Simulation summary

Ru3Cu2Al5 [P2/m] by DFT-PBEsol -> density of states within about 0.4 eV of the Fermi level 0.291 states/eV per atom
rhombohedral Sb [R-3m], Ni substituting for Sb, 1 in 32 by DFT-HSE06 -> density of states within about 0.4 eV of the Fermi level 0.271 states/eV per atom
Zr6PtIn [Pm-3] by r2SCAN+SOC -> density of states within about 0.4 eV of the Fermi level 0.971 states/eV per atom
Y6Ge3Se2Te [C2/m], neutral Y vacancy (next to 3 Ge, 2 Se and 1 Te), 36-atom cell by DFT-HSE06 -> density of states within about 0.4 eV of the Fermi level 0.231 states/eV per atom